Simulation summary

crystal & system & theory & remark & result \\
\hline
amorphous Ga-Zn mixed oxide with a molar Ga-to-Zn ratio of 1:1 & O atom (bonded to 2 Ga and 2 Zn; 3.93 Å from the defect) at interstitial H (charge -1; as H on metal; nearest metals Zn at 1.6 Å, Zn at 1.8 Å, Ga at 3.1 Å, Ga at 3.2 Å and Zn at 3.3 Å) & r²SCAN & such values missed their lab check; a learned potential made the glass; usually not the lowest form at this charge & ¹⁷O quadrupole coupling C_Q (eQV_zz/h) 3.31 MHz; asymmetry parameter η of the electric field gradient tensor 0.27 \\
amorphous InGaZnO$_{4}$ generated with a cooling rate of 3 K/ps & O atom (bonded to 2 Ga and 1 Zn; 2.56 Å from the defect) at interstitial H (charge +1; as a hydroxyl; nearest metals Ga at 2.3 Å, Ga at 2.6 Å, In at 2.8 Å, Zn at 2.9 Å and In at 3.0 Å) & HSE06 on r²SCAN geometries & such values missed their lab check; a learned potential made the glass; includes a lasting rearrangement of the glass & ¹⁷O quadrupole coupling C_Q (eQV_zz/h) 4.83 MHz \\
amorphous In-Zn mixed oxide with a molar In-to-Zn ratio of 1:2 & O atom (bonded to 2 In and 2 Zn; 3.40 Å from the defect) at interstitial H (charge -1; as a hydroxyl; nearest metals Zn at 2.5 Å, In at 2.8 Å, Zn at 2.9 Å, Zn at 3.1 Å and In at 3.1 Å) & r²SCAN & such values missed their lab check; a learned potential made the glass; it may ionize in a larger cell; metals trap two of the electrons, and in HSE06 such forms are almost never as stable as charge +1 & ¹⁷O quadrupole coupling C_Q (eQV_zz/h) -4.05 MHz; asymmetry parameter η of the electric field gradient tensor 0.37 \\
Ga$_{2}$O$_{3}$ in the amorphous phase & O atom (bonded to 3 Ga at 1.86 to 1.89 Å), undefected host, quenched structure no. 5 & r²SCAN with semicore states & such values missed their lab check; a learned potential made the glass & ¹⁷O quadrupole coupling C_Q (eQV_zz/h) 5.67 MHz \\
amorphous 1:4:1 indium-gallium-zinc oxide & O atom (bonded to 1 In and 2 Ga at 1.85 to 2.10 Å), undefected host, quenched structure no. 5 & LAK on r²SCAN geometries & such values missed their lab check; a learned potential made the glass & ¹⁷O quadrupole coupling C_Q (eQV_zz/h) 5.48 MHz \\
amorphous In-Zn mixed oxide with a molar In-to-Zn ratio of 2:1 & O atom (bonded to 3 In and 1 Zn; 3.18 Å from the defect) at an O vacancy (charge +2; the missing O was bonded to 3 In and 1 Zn; nearest metals Zn at 2.0 Å, In at 2.4 Å, In at 2.5 Å, In at 2.6 Å and In at 3.3 Å) & r²SCAN & such values missed their lab check; a learned potential made the glass; the sign means little, as η is near 1 & ¹⁷O quadrupole coupling C_Q (eQV_zz/h) 3.06 MHz; asymmetry parameter η of the electric field gradient tensor 0.90 \\
amorphous Ga-Zn oxide (Ga:Zn = 5:1) & O atom (neighbours Ga at 1.91 Å (which has 4 O), Ga at 1.92 Å (4 O), Ga at 1.95 Å (5 O); 1.63 Å from the defect) at an O vacancy (charge +2; the missing O was bonded to 2 Ga and 1 Zn; nearest metals Ga at 1.8 Å, Zn at 2.4 Å, Ga at 2.5 Å, Ga at 3.2 Å and Ga at 3.5 Å) & HSE06 on r²SCAN geometries & such values missed their lab check; a learned potential made the glass & ¹⁷O quadrupole coupling C_Q (eQV_zz/h) 6.17 MHz; asymmetry parameter η of the electric field gradient tensor 0.06 \\
amorphous 2:3:1 indium-gallium-zinc oxide & O atom (bonded to 1 In and 2 Ga; 2.96 Å from the defect) at an O vacancy holding two H (charge +2; as one H on metal and a hydroxyl; the missing O was bonded to 1 In and 2 Ga; nearest metals Ga at 1.9 Å, In at 1.9 Å, Ga at 3.1 Å, Ga at 3.2 Å and Ga at 3.6 Å) & HSE06 on r²SCAN geometries & such values missed their lab check; a learned potential made the glass; includes a lasting rearrangement of the glass & ¹⁷O quadrupole coupling C_Q (eQV_zz/h) 5.88 MHz \\
amorphous In-Zn oxide (In:Zn = 5:1) & O atom (bonded to 3 In and 1 Zn; 2.66 Å from the defect) at an O vacancy (charge +2; the missing O was bonded to 3 In; nearest metals In at 2.2 Å, In at 2.4 Å, In at 2.7 Å, Zn at 2.9 Å and In at 3.4 Å) & HSE06 on r²SCAN geometries & such values missed their lab check; a learned potential made the glass & ¹⁷O quadrupole coupling C_Q (eQV_zz/h) -0.80 MHz \\
amorphous In-Ga-Zn oxide (In:Ga:Zn = 1:2:1) & O atom (bonded to 1 In, 1 Ga and 1 Zn; 2.73 Å from the defect) at interstitial H (charge -1; as H on metal; nearest metals Zn at 1.7 Å, Ga at 1.9 Å, Zn at 2.4 Å, Ga at 2.5 Å and In at 3.4 Å) & HSE06 on r²SCAN geometries & such values missed their lab check; a learned potential made the glass; usually not the lowest form at this charge & ¹⁷O quadrupole coupling C_Q (eQV_zz/h) 5.23 MHz \\
amorphous In-Ga mixed oxide with a molar In-to-Ga ratio of 2:1 & O atom (bonded to 1 In and 3 Ga at 1.89 to 2.16 Å), undefected host, quenched structure no. 4 & r²SCAN with semicore states & such values missed their lab check; a learned potential made the glass & ¹⁷O quadrupole coupling C_Q (eQV_zz/h) 2.68 MHz \\
amorphous In-Ga mixed oxide with a molar In-to-Ga ratio of 1:5 & O atom (bonded to 2 Ga; to 1 In and 2 Ga without the defect; 3.68 Å from the defect) at interstitial H (charge +1; as a hydroxyl; nearest metals Ga at 2.4 Å, Ga at 2.5 Å, Ga at 2.7 Å, Ga at 2.7 Å and In at 3.5 Å) & HSE06 on r²SCAN geometries & such values missed their lab check; a learned potential made the glass; includes a lasting rearrangement of the glass; the sign means little, as η is near 1 & ¹⁷O quadrupole coupling C_Q (eQV_zz/h) -5.25 MHz \\
amorphous 2:1:1 indium-gallium-zinc oxide & O atom (bonded to 2 Ga and 2 Zn at 1.87 to 2.31 Å), undefected host, quenched structure no. 8 & r²SCAN with semicore states & such values missed their lab check; a learned potential made the glass & ¹⁷O quadrupole coupling C_Q (eQV_zz/h) -3.05 MHz \\
amorphous Ga-Zn oxide (Ga:Zn = 2:1) & O atom (bonded to 3 Ga and 1 Zn at 1.88 to 2.14 Å), defect-free, quenched sample 4 & r²SCAN with semicore states & such values missed their lab check; a learned potential made the glass & ¹⁷O quadrupole coupling C_Q (eQV_zz/h) 2.56 MHz \\
amorphous Ga-Zn mixed oxide with a molar Ga-to-Zn ratio of 1:5 & O atom (bonded to 4 Zn at 1.93 to 2.03 Å), undefected host, quenched structure no. 3 & r²SCAN with semicore states & such values missed their lab check; a learned potential made the glass & ¹⁷O quadrupole coupling C_Q (eQV_zz/h) -1.96 MHz \\
amorphous 3:2:1 indium-gallium-zinc oxide & O atom (bonded to 2 Ga and 1 Zn at 1.85 to 2.12 Å), undefected host, quenched structure no. 3 & r²SCAN with semicore states & such values missed their lab check; a learned potential made the glass; the sign means little, as η is near 1 & ¹⁷O quadrupole coupling C_Q (eQV_zz/h) -5.17 MHz \\